## α-cristobalite SiO2(101) with 4.9 single silanols per nm², band of the Si-O stretch of OH bonded to Hf and Si (one mode per cell) at the reacting site after the step Hf-O-H* + ZrCl4 → Hf-O-ZrCl3* + HCl (earlier: HfCl4 binds at O-H and loses Cl as HCl, then H2O replaces the grafted group's Cl with OH, releasing HCl (three times)), 1.6 nm² cell
r2SCAN+rVV10 results
remark: such values missed their lab check in r2SCAN+rVV10; the product may have lower forms; less sure, as it couples to atoms that were held
harm. freq.: 818 1/cm
harmonic wavenumber with deuterium substituted for hydrogen: 791 1/cm

## hexagonal La2O3 (P-3m1), Al on La's site next to Ge on La's site, charge -1, C1 but nearly Cs symmetry, local vibrational mode: the 4th highest of 4
DFT-r2SCAN results
remark: its lab check passed, but had no case like this
harm. freq.: 608 1/cm

## bare Ru(0001), band of the bend of CH bonded to two C and Ru (mixed with the C-C stretch of CH bonded to two C and Ru; the 4th highest in wavenumber of 7 such; one mode per cell) at the reacting site after the step C5H5* → C5H4* + H* (earlier: Cp is adsorbed alone), 1.0 nm² cell
DFT-PBEsol results
remark: such values missed their lab check in r2SCAN+rVV10; the product may have lower forms
harm. freq.: 937 1/cm

## bare amorphous InGaZnO4, band of the antisymmetric C-H stretch of CH3 bonded to Al (2 modes per cell) at the reacting site after the step AlMe2* → AlMe* + Me* (earlier: AlMe3 monomer dissociates at its bond to Me), 1.2 nm² cell
DFT-PBEsol results
remark: such values missed their lab check in r2SCAN+rVV10; one small patch, and a learned potential made the glass; the product may have lower forms
ω_harm (intensity-weighted mean): 3041 1/cm